{"compound": "Se3Sn2Sr", "space_group": "P-3m1, No. 164", "system": "Cl replacing Se (Cl(Se)) (next to 6 Sn), 1 in every 12 substituted", "method": "hybrid DFT (HSE06)", "computed energy gap between occupied and unoccupied states [eV]": 0.000}
{"compound": "B4Mg", "space_group": "Pnma, No. 62", "system": "Sb replacing Mg (Sb(Mg)), 25% Sb-doped", "method": "hybrid DFT (HSE06)", "computed energy gap between occupied and unoccupied states [eV]": 0.000}
{"compound": "Cu2GeSeTe2", "space_group": "Cmc21", "method": "PBEsol+D3", "computed energy gap between occupied and unoccupied states [eV]": 0.000}
{"compound": "2H-Te2W", "system": "Y replacing W (Y(W)), 1 in every 8 substituted", "method": "hybrid DFT (HSE06)", "computed energy gap between occupied and unoccupied states [eV]": 0.024, "largest atomic spin magnetic moment [μ_B]": 0.239}
{"compound": "Y6MoO12", "space_group": "R-3", "system": "Hf substituting for Y, 1 in 12", "method": "B1WC", "computed energy gap between occupied and unoccupied states [eV]": 1.695, "net spin magnetic moment per cell [μ_B]": 1}
{"compound": "YPt2B", "space_group": "P3212", "system": "Co substituting for Pt, 1 in 18", "method": "hybrid DFT (HSE06)", "computed energy gap between occupied and unoccupied states [eV]": 0.000}
{"compound": "Al4AsIn2N5", "space_group": "P3m1, No. 156", "method": "HSE12", "computed energy gap between occupied and unoccupied states [eV]": 0.000}
{"compound": "F2MgMn2O8P2", "space_group": "P1, No. 1", "system": "neutral Mg antisite on the Mn site (Mg(Mn)) (site 1 of 2), 30 atoms per supercell", "method": "DFT-PBEsol", "computed energy gap between occupied and unoccupied states [eV]": 0.167}